{"formula": "Os2Ir", "sg": "C2/m", "xc": "GGA-PBEsol", "mean distance from the Os site to its 13 nearest neighbours [Å]": 2.781}
{"formula": "MnOsSi2", "sg": "P2_1", "xc": "r²SCAN", "mean distance from the Os site to its 13 nearest neighbours [Å]": 2.698}